First-principles data

Compound  System  Method  Remark  Bader charge of the reacting In atom at the transition state [e]  Bader charge of the reacting O atom at the transition state [e]
clean (111) face of In2O3 in the bixbyite structure  etch step Br2(g) → Br (on 1 O) + Br (on 2 In) (Br2 breaking its Br-Br bond), simulation cell of 1.78 nm²  r2SCAN+rVV10  charges from the smooth valence density  1.86  -1.03